BiRhIrO6 (#102) | r2SCAN meta-GGA | avg. Bader vol. (Bi): 14.2 Å^3 | avg. Bader vol. (Rh): 11.7 Å^3 | avg. Bader vol. (Ir): 12.1 Å^3 | avg. Bader vol. (O): 11.5 Å^3
ScNb3Fe8 (#160) | r2SCAN meta-GGA | avg. Bader vol. (Sc): 10.2 Å^3 | avg. Bader vol. (Nb): 15.6 Å^3 | avg. Bader vol. (Fe): 13.7 Å^3
Y6As2PSe3 (#12) | r2SCAN meta-GGA | avg. Bader vol. (Y): 15.8 Å^3 | avg. Bader vol. (As): 32.8 Å^3 | avg. Bader vol. (P): 31.1 Å^3 | avg. Bader vol. (Se): 32.6 Å^3
Cs2RbCrH6 (#225) | r2SCAN meta-GGA | avg. Bader vol. (Cs): 36.9 Å^3 | avg. Bader vol. (Rb): 27.0 Å^3 | avg. Bader vol. (Cr): 11.5 Å^3 | avg. Bader vol. (H): 12.2 Å^3
ReOCl4 (#14) | r²SCAN+rVV10 | avg. Bader vol. (Re): 12.4 Å^3 | avg. Bader vol. (O): 17.2 Å^3 | avg. Bader vol. (Cl): 28.1 Å^3
C12H24Br2CaN6O7 (#5) | r²SCAN+rVV10 | avg. Bader vol. (Ca): 12.4 Å^3 | avg. Bader vol. (C): 8.0 Å^3 | avg. Bader vol. (O): 18.7 Å^3 | avg. Bader vol. (N): 14.3 Å^3 | avg. Bader vol. (H): 4.1 Å^3 | avg. Bader vol. (Br): 41.1 Å^3
SrYCu2O5 (P4/mmm) | r2SCAN meta-GGA | avg. Bader vol. (Sr): 16.5 Å^3 | avg. Bader vol. (Y): 11.8 Å^3 | avg. Bader vol. (Cu): 8.8 Å^3 | avg. Bader vol. (O): 12.2 Å^3
Sc3PdCu2In3 (#189) | r2SCAN meta-GGA | avg. Bader vol. (Sc): 12.1 Å^3 | avg. Bader vol. (Pd): 21.3 Å^3 | avg. Bader vol. (Cu): 21.3 Å^3 | avg. Bader vol. (In): 23.1 Å^3
Cs6TlTe4 (#186) | r²SCAN+rVV10 | avg. Bader vol. (Cs): 40.4 Å^3 | avg. Bader vol. (Tl): 32.0 Å^3 | avg. Bader vol. (Te): 58.1 Å^3
Ag2MnO2(PO4) (C2/m) | r²SCAN+U | avg. Bader vol. (Ag): 17.0 Å^3 | avg. Bader vol. (Mn): 6.9 Å^3 | avg. Bader vol. (P): 2.8 Å^3 | avg. Bader vol. (O): 12.7 Å^3
CsRuH2F8 (C2/m) | r2SCAN meta-GGA | avg. Bader vol. (Cs): 36.6 Å^3 | avg. Bader vol. (Ru): 9.3 Å^3 | avg. Bader vol. (H): 1.1 Å^3 | avg. Bader vol. (F): 16.3 Å^3
Li2ScPaTe4 (#10) | r²SCAN+rVV10 | avg. Bader vol. (Li): 4.2 Å^3 | avg. Bader vol. (Sc): 12.4 Å^3 | avg. Bader vol. (Pa): 23.6 Å^3 | avg. Bader vol. (Te): 43.4 Å^3
C14H12ClCuN2O4 (#15) | r²SCAN+rVV10 | avg. Bader vol. (N): 12.5 Å^3 | avg. Bader vol. (H): 5.9 Å^3 | avg. Bader vol. (Cu): 15.4 Å^3 | avg. Bader vol. (C): 8.9 Å^3 | avg. Bader vol. (O): 16.0 Å^3 | avg. Bader vol. (Cl): 31.6 Å^3
Bi2Te3 (C2/m) | r²SCAN+rVV10 | avg. Bader vol. (Bi): 27.8 Å^3 | avg. Bader vol. (Te): 40.5 Å^3
CaCuAg (#187) | r2SCAN meta-GGA | avg. Bader vol. (Ca): 14.5 Å^3 | avg. Bader vol. (Cu): 22.2 Å^3 | avg. Bader vol. (Ag): 27.6 Å^3
C10H10Br2Cl4N2O2U (#12) | r²SCAN+rVV10 | avg. Bader vol. (N): 13.0 Å^3 | avg. Bader vol. (H): 5.0 Å^3 | avg. Bader vol. (U): 16.0 Å^3 | avg. Bader vol. (C): 10.4 Å^3 | avg. Bader vol. (O): 19.1 Å^3 | avg. Bader vol. (Br): 36.6 Å^3